## amorphous HfO2 with 6.7 OH per nm², surface Hf atom (bonded to 6 O, and to O of the adsorbate; 3.0 Å below the adsorbate-free surface's top heavy atom) beside intact adsorbed SiMe3(OH), coverage 0.84 per nm²
r²SCAN ΔSCF on r²SCAN+rVV10 geometries results
remark: its lab check passed, but had no case like this; one small patch, and a learned potential made the glass; less sure for a transition metal in a compound
E$_{B}$(Hf 4f7/2) − E$_{B}$(substrate Hf 4f7/2): 0.45 eV
ΔBE_initial(Hf 4f7/2) vs. substrate peak: 0.31 eV
core-hole screening contribution to the Hf 4f7/2 BE shift relative to the substrate signal: 0.14 eV

## dimerized (100) surface of Si$_{0.5}$Ge$_{0.5}$ with (2×1) periodicity and one chlorine atom adsorbed on each dimer atom, Hf atom (bonded to 4 N, and to Cl of the surface) of intact adsorbed Hf(NMe2)4, coverage 0.82 × 10¹⁴ cm⁻²
HSE06 ΔSCF on r²SCAN+rVV10 geometries results
remark: not checked against measurements; one random arrangement of the alloy; at best metastable, as a reacted form is lower; less sure for a transition metal in a compound
Hf 4f7/2 core-level shift referenced to Hf bound to 4 N in gaseous TDMAH: 0.92 eV